{"formula": "reaction AlH(CH3)2* → AlH(CH3)* + CH3* on Al/Ni-terminated NiAl(110) precovered with 8.5 CO per nm²", "case": "0.94 nm² of surface per periodic cell", "xc": "harmonic transition-state theory on RPBE//rev-vdW-DF2", "remark": "the layer rearranges into a higher form than its reference, and a lower one may exist", "log₁₀(k_−1/s⁻¹), reverse step, per site with θ = 1 for each reacting adsorbate, T = 300 °C": 11.0}
{"formula": "MoF4* → MoF3* + F* on the Si-terminated (10-11) surface of hexagonal MoSi2", "xc": "harmonic transition-state theory on rev-vdW-DF2", "remark": "this method missed its lab check on barriers; the surface itself rearranges; a bond is so stretched that an adsorbate may be little more than its pieces", "log₁₀(k_−1/s⁻¹), reverse step, per site with θ = 1 for each reacting adsorbate, T = 300 °C": -0.9}
{"formula": "cyclo[CH2CH2CH2CH2CH2]* → cyclo[CH2CH2CH2CH2CH]* + H* on Ru(10-11)", "xc": "harmonic transition-state theory on RPBE//rev-vdW-DF2", "log₁₀(k_−1/s⁻¹), reverse step, per site with θ = 1 for each reacting adsorbate, T = 300 °C": 7.4, "reactive sticking coefficient at 300 °C (log10)": -11.1}
{"formula": "dissociation of adsorbed CH2ICH into adsorbed CH2CH and I on Mo(110)", "xc": "harmonic transition-state theory on r2SCAN+rVV10//rev-vdW-DF2", "remark": "the same calculation in rev-vdW-DF2 missed its lab check on barriers; no saddle, as the path falls straight to the products; a reactant or product has no intact minimum", "log₁₀(k_−1/s⁻¹), reverse step, per site with θ = 1 for each reacting adsorbate, T = 300 °C": -15.2}
{"formula": "the reaction Ti(N(CH3)2)4* → Ti(N(CH3)2)3* + N(CH3)2* on Si-terminated C54-TiSi2(111)", "xc": "harmonic transition-state theory on RPBE//rev-vdW-DF2", "log₁₀(k_−1/s⁻¹), reverse step, per site with θ = 1 for each reacting adsorbate, T = 300 °C": 8.0, "reactive sticking coefficient at 300 °C (log10)": -16.2}
{"formula": "BC* → B* + C* on TaSi2(10-12) (Si-terminated)", "xc": "harmonic transition-state theory on RPBE//rev-vdW-DF2", "remark": "the surface itself rearranges", "log₁₀(k_−1/s⁻¹), reverse step, per site with θ = 1 for each reacting adsorbate, T = 300 °C": 4.6}
{"formula": "dissociation of Al(CH3)2Cl* into Al(CH3)2* and Cl* on the Al-terminated θ-CuAl2(001) surface precovered with 21.9 Cu atoms/nm²", "case": "1.46 nm² of surface per periodic cell", "xc": "harmonic transition-state theory on r2SCAN+rVV10//rev-vdW-DF2", "remark": "the same calculation in rev-vdW-DF2 missed its lab check on clean surfaces' barriers; the surface itself rearranges; the layer rearranges into a lower form than its reference; an adsorbed state may be short-lived; the layer has a lower arrangement that the search missed; the barrier may be too high, as the path starts above the reactants' lowest state; counts from the reactant's rearranged layer; the top may be too high, as its layer is in a higher form than the reactant's; the layer is metastable", "log₁₀(k_−1/s⁻¹), reverse step, per site with θ = 1 for each reacting adsorbate, T = 300 °C": 7.7}
{"formula": "the reaction SiI* → I* + Si* on Si-terminated NbSi2(10-12)", "xc": "harmonic transition-state theory on RPBE//rev-vdW-DF2", "remark": "the saddle is mainly another motion than the bond's breaking", "log₁₀(k_−1/s⁻¹), reverse step, per site with θ = 1 for each reacting adsorbate, T = 300 °C": 6.2}
{"formula": "*IrCl3 + *Zn → *IrCl2 + *ZnCl on Ir(111)", "xc": "harmonic transition-state theory on rev-vdW-DF2", "remark": "this method missed its lab check on barriers; a bond is so stretched that an adsorbate may be little more than its pieces; the saddle is only one stage's, and another may be higher; DFT didn't follow the whole path", "log₁₀(k_−1/s⁻¹), reverse step, per site with θ = 1 for each reacting adsorbate, T = 300 °C": 5.9}
{"formula": "splitting of surface-bound CH3CHC into surface-bound CH2CHC and one hydrogen adatom on the (001) face of beta-Mo2N terminated by molybdenum and nitrogen", "xc": "harmonic transition-state theory on RPBE//rev-vdW-DF2", "remark": "the program warned about an electronic state", "log₁₀(k_−1/s⁻¹), reverse step, per site with θ = 1 for each reacting adsorbate, T = 300 °C": 5.7}
{"formula": "hfac* + HCOOH* → Hhfac* + HCOO* on Rh(111)", "case": "Hhfac: hexafluoroacetylacetone (enol), hfac: hexafluoroacetylacetonate", "xc": "harmonic transition-state theory on rev-vdW-DF2", "remark": "this method missed its lab check on barriers", "log₁₀(k_−1/s⁻¹), reverse step, per site with θ = 1 for each reacting adsorbate, T = 300 °C": 9.5}
{"formula": "surface reaction SiN(ads) → N(ads) + Si(ads) on Al-terminated Al3Ta(110)", "xc": "harmonic transition-state theory on r2SCAN+rVV10//rev-vdW-DF2", "remark": "the same calculation in rev-vdW-DF2 missed its lab check on barriers; a lower minimum than the products' lies just after the saddle", "log₁₀(k_−1/s⁻¹), reverse step, per site with θ = 1 for each reacting adsorbate, T = 300 °C": 12.4}
{"formula": "SiH3OC(CH3)(CHC(CH3)(O))* → SiH2OC(CH3)(CHC(CH3)(O))* + H* on the Si-terminated (011) surface of MnP-type RhSi (b < a < c)", "xc": "harmonic transition-state theory on RPBE//rev-vdW-DF2", "remark": "the saddle is mainly another motion than the bond's breaking", "log₁₀(k_−1/s⁻¹), reverse step, per site with θ = 1 for each reacting adsorbate, T = 300 °C": 0.9, "reactive sticking coefficient at 300 °C (log10)": -4.4}
{"formula": "H2O(a) + O(a) → 2 OH(a) step at the cobalt (0001) surface", "xc": "harmonic transition-state theory on r2SCAN+rVV10//rev-vdW-DF2", "remark": "the same calculation in rev-vdW-DF2 missed its lab check on barriers", "log₁₀(k_−1/s⁻¹), reverse step, per site with θ = 1 for each reacting adsorbate, T = 300 °C": 5.5}
{"formula": "CHCC(ads) → CH(ads) + C2(ads) on CoSi2(111) (Si termination, Si precoverage 16.1 nm⁻²)", "case": "1.12 nm² of surface per periodic cell", "xc": "harmonic transition-state theory on RPBE//rev-vdW-DF2", "remark": "the barrier may be too high, as the path starts above the reactants' lowest state; the surface itself rearranges; the products may have a lower form, or attract", "log₁₀(k_−1/s⁻¹), reverse step, per site with θ = 1 for each reacting adsorbate, T = 300 °C": 4.5}
{"formula": "reaction between AlI3 and Co(tmeda)Cl2 giving AlClI3 and Co(tmeda)Cl on the Al/Co-terminated (110) facet of CoAl (all species adsorbed)", "case": "tmeda: tetramethylethylenediamine", "xc": "harmonic transition-state theory on rev-vdW-DF2", "remark": "this method missed its lab check on barriers; only an estimate, as no saddle converged; further bonds break past the saddle", "log₁₀(k_−1/s⁻¹), reverse step, per site with θ = 1 for each reacting adsorbate, T = 300 °C": 11.5}
{"formula": "conversion of adsorbed Al(C2H5)3 and adsorbed RuF5 into adsorbed Al(C2H5)3F and adsorbed RuF4 on Al-terminated RuAl(100)", "xc": "harmonic transition-state theory on optB88-vdW//rev-vdW-DF2", "remark": "the same calculation in rev-vdW-DF2 missed its lab check on barriers; only an estimate, as no saddle converged; further bonds break past the saddle", "log₁₀(k_−1/s⁻¹), reverse step, per site with θ = 1 for each reacting adsorbate, T = 300 °C": -8.1}
{"formula": "surface reaction SiH3OCH(CH2N(CH3)2)(CH3)(ads) → dmap(ads) + SiH3(ads) on Ni/Si-terminated NiSi(111)", "case": "dmap: 1-dimethylamino-2-propoxide", "xc": "harmonic transition-state theory on RPBE//rev-vdW-DF2", "remark": "the path may rise further; it probably has a faster way to split; only an estimate, as no saddle converged", "log₁₀(k_−1/s⁻¹), reverse step, per site with θ = 1 for each reacting adsorbate, T = 300 °C": -6.7, "reactive sticking coefficient at 300 °C (log10)": -17.8}
{"formula": "surface reaction cyclo[CH2CH2CHCHCH2CHCHCH](ads) → cyclo[CH2CHCHCHCH2CHCHCH](ads) + H(ads) on PtSi(011) (Si termination, b < a < c setting)", "xc": "harmonic transition-state theory on RPBE//rev-vdW-DF2", "log₁₀(k_−1/s⁻¹), reverse step, per site with θ = 1 for each reacting adsorbate, T = 300 °C": 2.8}
{"formula": "Al(CH3)2Br_ad → Al(CH3)2_ad + Br_ad on Al-terminated γ-TiAl (110)", "xc": "harmonic transition-state theory on RPBE//rev-vdW-DF2", "remark": "a lower minimum than the products' lies just after the saddle", "log₁₀(k_−1/s⁻¹), reverse step, per site with θ = 1 for each reacting adsorbate, T = 300 °C": 12.3}
{"formula": "the reaction CH3OH* → CH2OH* + H* on Al-terminated Al3Ti(110)", "xc": "harmonic transition-state theory on r2SCAN+rVV10//rev-vdW-DF2", "remark": "the same calculation in rev-vdW-DF2 missed its lab check on barriers; a lower minimum than the products' lies just after the saddle", "log₁₀(k_−1/s⁻¹), reverse step, per site with θ = 1 for each reacting adsorbate, T = 300 °C": 1.3}
{"formula": "*SiHCl3 → *SiCl3 + *H on Mo3Si(110) (Si-terminated)", "xc": "harmonic transition-state theory on RPBE//rev-vdW-DF2", "remark": "the saddle is mainly another motion than the bond's breaking", "log₁₀(k_−1/s⁻¹), reverse step, per site with θ = 1 for each reacting adsorbate, T = 300 °C": 7.2, "reactive sticking coefficient at 300 °C (log10)": -6.8}
{"formula": "SiClI2(ads) → SiI2(ads) + Cl(ads) on TiSi(210) (Si termination, b < c < a setting)", "xc": "harmonic transition-state theory on optB88-vdW//rev-vdW-DF2", "remark": "the same calculation in rev-vdW-DF2 missed its lab check on barriers; a bond is so stretched that an adsorbate may be little more than its pieces; only an estimate, as no saddle converged", "log₁₀(k_−1/s⁻¹), reverse step, per site with θ = 1 for each reacting adsorbate, T = 300 °C": 10.9}
{"formula": "surface reaction CH3C_ads → CH3_ads + C_ads at the Co/Si-terminated (100) surface of CoSi", "xc": "harmonic transition-state theory on optB88-vdW//rev-vdW-DF2", "remark": "the same calculation in rev-vdW-DF2 missed its lab check on barriers; the surface itself rearranges", "log₁₀(k_−1/s⁻¹), reverse step, per site with θ = 1 for each reacting adsorbate, T = 300 °C": 2.8}
{"formula": "formation of SiI3* and Me-amd* from SiI3N(C(CH3)(NCH3))(CH3)* on the Si-terminated (011) facet of IrSi (indexed with b < a < c)", "case": "Me-amd: N,N'-dimethylacetamidinate", "xc": "harmonic transition-state theory on RPBE//rev-vdW-DF2", "remark": "the path may rise further; a lower path, on which other bonds change too, may exist; only an estimate, as no saddle converged; further bonds break past the saddle", "log₁₀(k_−1/s⁻¹), reverse step, per site with θ = 1 for each reacting adsorbate, T = 300 °C": -13.9, "reactive sticking coefficient at 300 °C (log10)": -19.5}
{"formula": "surface reaction CCC_ads → C2_ads + C_ads at the Al/Sc-terminated (111) surface of Al3Sc", "xc": "harmonic transition-state theory on r2SCAN+rVV10//rev-vdW-DF2", "remark": "the same calculation in rev-vdW-DF2 missed its lab check on barriers; an adsorbed atom has sunk below the surface; the surface itself rearranges", "log₁₀(k_−1/s⁻¹), reverse step, per site with θ = 1 for each reacting adsorbate, T = 300 °C": -0.4}
{"formula": "reaction Ru(dmbd)(CO)3* → Ru(CH3C(CH)C(CH2)CH3)(CO)3* + H* on Ru/Si-terminated CsCl-type RuSi(110)", "case": "dmbd: 2,3-dimethylbutadiene", "xc": "harmonic transition-state theory on RPBE//rev-vdW-DF2", "remark": "the barrier may be too low, as DFT didn't follow the whole path", "log₁₀(k_−1/s⁻¹), reverse step, per site with θ = 1 for each reacting adsorbate, T = 300 °C": 3.6, "reactive sticking coefficient at 300 °C (log10)": -20.4}